formula; theory; remark; Os-O bond length to the leaving ligand in the reactant [angstrom]; total Wiberg-Mayer bond order to the leaving ligand; inverse compliance constant of the breaking bond [N/m]; q_Bader(leaving ligand) in the reactant [e]; electronic bond dissociation energy without fragment relaxation [kJ mol⁻¹]
gas-phase reaction OsO → Os + O; PBE0-D3(BJ); "spin-orbit coupling is treated only roughly; a ground state's spin is unsure"; 1.702; 1.91; 839; -0.76; 498